DFT results

formula  case  method  remark  result
Pt(111)/amorphous HfO2/Pt(111) stack  Hf atom (bonded to 7 O at 2.06 to 2.27 Å; 5.5 Å into the amorphous HfO2 from the electrode's outer plane) in a stack  PBEsol ΔSCF on r²SCAN geometries  atoms' shifts narrowly missed their lab check; one small model of the interface; the stack has a lower, rebuilt form; the oxide's binding energies are probably too high  ΔE_B(Hf 4f) relative to HfF4 vapor (solid referred to the Fermi level, vapor to the vacuum level) -9.42 eV
amorphous HfO2 between W(110) electrodes  mean line of the regular Hf atoms 3 to 5.5 Å from the metal in the amorphous HfO2 in a stack  r²SCAN ΔSCF  one small model of the interface; the stack has a lower, rebuilt form; the oxide's binding energies are probably too high  ΔE_B(Hf 4f) relative to HfF4 vapor (solid referred to the Fermi level, vapor to the vacuum level) -8.48 eV
orthorhombic Hf0.5Zr0.5O2 between TiN(111) electrodes with 5.6 more O per nm²  Hf atom (bonded to 6 O at 2.07 to 2.45 Å and 1 C at 2.12 Å; bonded to the added C; 2.8 Å into the orthorhombic Hf0.5Zr0.5O2 from the electrode's outer plane that the polarization points towards) at interstitial C (1.4 Å outside the electrode's outer plane that the polarization points towards) in a stack  PBEsol ΔSCF on r²SCAN geometries  atoms' shifts narrowly missed their lab check; one small model of the interface; the oxide has a head-to-head domain wall; includes a wider rearrangement of the stack; a final state screened by an electron from the metal, up to 1 eV under the poorly screened one; the oxide's binding energies are probably too high  ΔE_B(Hf 4f) relative to HfF4 vapor (solid referred to the Fermi level, vapor to the vacuum level) -8.92 eV
TaN(001)/a-HfO2/TaN(001) stack with 4.8 extra O atoms per nm²  Hf atom (bonded to 5 O at 2.02 to 2.56 Å and 1 N at 2.29 Å; 2.6 Å into the amorphous HfO2 from the electrode's outer plane) in a stack  LAK ΔSCF on r²SCAN geometries  atoms' shifts narrowly missed their lab check; one small model of the interface; the stack has a lower, rebuilt form; a final state screened by an electron from the metal, up to 1 eV under the poorly screened one; the oxide's binding energies are probably too high  ΔE_B(Hf 4f) relative to HfF4 vapor (solid referred to the Fermi level, vapor to the vacuum level) -8.04 eV
monoclinic HfO2(001) sandwiched between Ti3AlC(001) electrodes  Hf atom (bonded to 6 O at 1.98 to 2.38 Å; 3.1 Å into the monoclinic HfO2(001) from the electrode's outer plane) in a stack  PBEsol ΔSCF on r²SCAN geometries  atoms' shifts narrowly missed their lab check; one small model of the interface; the stack's own moments are left out; a final state screened by an electron from the metal, up to 1 eV under the poorly screened one; the oxide's binding energies are probably too high  ΔE_B(Hf 4f) relative to HfF4 vapor (solid referred to the Fermi level, vapor to the vacuum level) -8.44 eV
monoclinic HfO2(001) sandwiched between TaC(001) electrodes  Hf atom (bonded to 6 O at 1.98 to 2.17 Å; 3.4 Å into the monoclinic HfO2(001) from the electrode's outer plane) in a stack  r²SCAN ΔSCF  atoms' shifts narrowly missed their lab check; one small model of the interface; a final state screened by an electron from the metal, up to 1 eV under the poorly screened one; the oxide's binding energies are probably too high  ΔE_B(Hf 4f) relative to HfF4 vapor (solid referred to the Fermi level, vapor to the vacuum level) -8.41 eV
W(001)/orthorhombic Hf0.5Zr0.5O2/W(001) stack with 6.0 extra O atoms per nm²  Hf atom (bonded to 6 O at 2.01 to 2.15 Å; 3.1 Å into the orthorhombic Hf0.5Zr0.5O2 from the electrode's outer plane that the polarization points away from) in a stack  PBEsol ΔSCF on r²SCAN geometries  atoms' shifts narrowly missed their lab check; one small model of the interface; the stack has a lower, rebuilt form; the oxide's binding energies are probably too high  ΔE_B(Hf 4f) relative to HfF4 vapor (solid referred to the Fermi level, vapor to the vacuum level) -8.56 eV
monoclinic HfO2(010) between Mo(110) electrodes  Hf atom (bonded to 4 O at 2.02 to 2.12 Å and 2 Mo at 2.96 to 3.32 Å; 2.6 Å into the monoclinic HfO2(010) from the electrode's outer plane) in a stack  PBEsol ΔSCF on r²SCAN geometries  atoms' shifts narrowly missed their lab check; one small model of the interface; a final state screened by an electron from the metal, up to 1 eV under the poorly screened one; the oxide's binding energies are probably too high  ΔE_B(Hf 4f) relative to HfF4 vapor (solid referred to the Fermi level, vapor to the vacuum level) -9.31 eV
metal-insulator-metal stack of monoclinic (001) HfO2 with (111) TiN electrodes  Hf atom (bonded to 5 O at 2.02 to 2.40 Å; 2.6 Å into the monoclinic HfO2(001) from the electrode's outer plane) in a stack  PBEsol ΔSCF on r²SCAN geometries  atoms' shifts narrowly missed their lab check; one small model of the interface; a final state screened by an electron from the metal, up to 1 eV under the poorly screened one; the oxide's binding energies are probably too high  ΔE_B(Hf 4f) relative to HfF4 vapor (solid referred to the Fermi level, vapor to the vacuum level) -9.10 eV
amorphous HfO2 between Ru(0001) electrodes  mean line of the regular Hf atoms 3 to 5.5 Å from the metal in the amorphous HfO2 in a stack  r²SCAN ΔSCF  one small model of the interface; the stack has a lower, rebuilt form; the oxide's binding energies are probably too high  ΔE_B(Hf 4f) relative to HfF4 vapor (solid referred to the Fermi level, vapor to the vacuum level) -8.84 eV
o-HfO2(100) on a-SiO2  mean line of the regular Hf atoms inside the orthorhombic HfO2 in a stack  PBEsol ΔSCF on HSE06 geometries  one small model of the interface  difference of the Hf 4f binding energy from that of gaseous HfF4 (the solid's counted from the valence band maximum of orthorhombic HfO2, and the gas's from the vacuum level) -10.56 eV
all-amorphous Al2O3-on-InGa3Zn2O8 stack  added Hf atom (bonded to 6 O at 1.97 to 2.82 Å; 1.7 Å into the amorphous InGa3Zn2O8 from the interface) at Hf on Ga's site with added H (charge +2; 2.5 Å into the amorphous InGa3Zn2O8 from the interface) in a stack  r²SCAN ΔSCF on HSE06 geometries  atoms' shifts narrowly missed their lab check; one small model of the interface; includes a wider rearrangement of the stack  solid-minus-gas difference in hafnium 4f binding energy, taken from the top of the valence band of amorphous InGa3Zn2O8 for the solid and from the vacuum level for HfF4 gas -10.04 eV
HfO2 on the In-terminated (001) face of InAs  mean line of the regular Hf atoms inside the amorphous HfO2 in a stack  PBEsol ΔSCF on HSE06 geometries  one small model of the interface  Hf 4f binding-energy shift from gaseous HfF4, with the solid referenced to the VBM of InAs and the gas to the vacuum level -8.99 eV
amorphous HfO2 on amorphous Al2O3  mean line of the regular Hf atoms inside the amorphous HfO2 in a stack  HSE06 ΔSCF  one small model of the interface  solid-minus-gas difference in hafnium 4f binding energy, taken from the top of the valence band of amorphous HfO2 for the solid and from the vacuum level for HfF4 gas -11.55 eV
amorphous HfO2 and amorphous SiO2 between TiN(001) electrodes with 1.7 more O per nm²  Hf atom (bonded to 6 O at 2.02 to 2.45 Å and 1 Hf at 3.45 Å; 2.1 Å from the defect's centre; 3.6 Å into the amorphous HfO2 from the electrode's outer plane) at an O vacancy (4.5 Å into the amorphous HfO2 from the electrode's outer plane) in a stack  PBEsol ΔSCF on r²SCAN geometries  atoms' shifts narrowly missed their lab check; one small model of the interface; a lower structure may be missing; the oxide's binding energies are probably too high  ΔE_B(Hf 4f) relative to HfF4 vapor (solid referred to the Fermi level, vapor to the vacuum level) -8.56 eV
all-amorphous HfO2-on-InGa3Zn2O8 stack  mean line of the regular Hf atoms inside the amorphous HfO2 in a stack  r²SCAN ΔSCF on HSE06 geometries  one small model of the interface  solid-minus-gas difference in hafnium 4f binding energy, taken from the top of the valence band of amorphous InGa3Zn2O8 for the solid and from the vacuum level for HfF4 gas -10.82 eV